Calculated properties

We ran r2SCAN-D4//ωB97X-D3(BJ) on the gas-phase ligand exchange RuF5 + SiH2Cl2 → RuHF4 + SiHCl2F (remark: not checked against measurements) and found that its enthalpy of activation at 298 K relative to the separated reactants on the quartet path is -57.9 kJ/mol.
We ran PBE0-D3(BJ)//ωB97X-D3(BJ) on the gas-phase reaction MoOF4 + Si(NH2)(OSiH3)3 → MoO(NHSi(OSiH3)3)F3 + HF (second reactant: a molecular model of an amino group on oxide; surface modeled: silicon oxynitride) (remark: not checked against measurements) and found that its 298 K activation enthalpy for the singlet channel measured from the separated-reactant asymptote is 16.4 kJ/mol.
When the gas-phase reaction Ti(OMe)3(OtBu) → Ti(OH)(OMe)3 + Me2C=CH2 is calculated with CCSD(T)//PBE0-D3(BJ) (remark: not checked against measurements), the enthalpy of activation at 298 K (one step) is 230.0 kJ/mol.
We ran PBE0-D3(BJ)//ωB97X-D3(BJ) on the homogeneous gas-phase protolytic reaction between NbBr$_{5}$ and HCOOH producing Nb(HCOO)Br$_{4}$ and HBr (remark: the same calculation in ωB97M-V missed its lab check on activation energies) and found that its 298 K activation enthalpy for the singlet channel measured from the separated-reactant asymptote is 10.5 kJ/mol.
When the gas-phase ligand exchange Co(CH2CHCH2)(CO)3 + SiH2Cl2 → CoCl(CO)3 + SiH2ClCH2CHCH2 is calculated with PW6B95-D3(BJ)//ωB97X-D3(BJ) (remark: not checked against measurements; part of the path wasn't followed, so the barrier may be higher), the 298 K activation enthalpy for the singlet channel measured from the separated-reactant asymptote is 116.9 kJ/mol.
We ran PBE0-D3(BJ)//ωB97X-D3(BJ) on the homogeneous gas-phase protolytic reaction between MoCl$_{4}$ and N$_{2}$H$_{4}$ producing Mo(NH$_{2}$NH)Cl$_{3}$ and HCl (remark: the same calculation in ωB97M-V missed its lab check on activation energies; the saddle lies below the separated products) and found that its ΔH‡(298 K) relative to separated reactants on the triplet surface is -28.0 kJ/mol.
When the homogeneous gas-phase protolytic reaction between ZrF$_{4}$ and HCl producing ZrClF$_{3}$ and HF is calculated with ωB97M-V//ωB97X-D3(BJ) (remark: this method missed its lab check on activation energies; the saddle lies below the separated products), the 298 K activation enthalpy for the singlet channel measured from the separated-reactant asymptote is 13.0 kJ/mol.
When the gas-phase reaction Ti(C5Me5)(OMe)3 + H2O → Ti(C5Me5)(OH)(OMe)2 + MeOH is calculated with PBE0-D3(BJ) (remark: not checked against measurements; the barrier from the reactants' complex may be much higher), the enthalpy of activation, ΔH‡, at T = 298 K for a single step, with separated reactants as the zero of enthalpy is 16.4 kJ/mol and the single-step activation entropy from isolated reactants at T = 298 K, p = 1 bar is -178 J/(mol K).
When the gas-phase reaction ZrCp2Me2 + NH3 → ZrCp2Me(NH2) + CH4 is calculated with PBE0-D3(BJ) (remark: not checked against measurements; the barrier from the reactants' complex may be much higher), the enthalpy of activation, ΔH‡, at T = 298 K for a single step, with separated reactants as the zero of enthalpy is 61.9 kJ/mol and the single-step activation entropy from isolated reactants at T = 298 K, p = 1 bar is -164 J/(mol K).
When the gas-phase reaction MoO2Br2 + SiF(OSiH3)3 → MoO2BrF + SiBr(OSiH3)3 (second reactant: a molecular model of a fluoride; surface modeled: silica) is calculated with ωB97M-V//ωB97X-D3(BJ) (remark: not checked against measurements), the 298 K activation enthalpy for the singlet channel measured from the separated-reactant asymptote is 100.1 kJ/mol.
We ran r2SCAN-D4//ωB97X-D3(BJ) on the gas-phase conversion of Si(CH$_{3}$)$_{4}$ to CH$_{3}$Si(CH$_{3}$)$_{2}$SiH$_{3}$ via silylation by Si$_{2}$H$_{6}$ with release of SiH$_{3}$CH$_{3}$ (remark: not checked against measurements) and found that its 298 K activation enthalpy for the singlet channel measured from the separated-reactant asymptote is 335.9 kJ/mol.
When the gas-phase reaction of RhCl(CO)$_{2}$ with CH$_{3}$CH$_{2}$I giving the oxidative-addition product Rh(C$_{2}$H$_{5}$)ClI(CO)$_{2}$ is calculated with CCSD(T)//ωB97X-D3(BJ) (remark: the same calculation in ωB97M-V missed its lab check on activation energies; backside and radical paths weren't searched; its basis overbinds saddles with such heavy atoms, so the barrier is probably too low), the 298 K activation enthalpy for the singlet channel measured from the separated-reactant asymptote is -3.7 kJ/mol.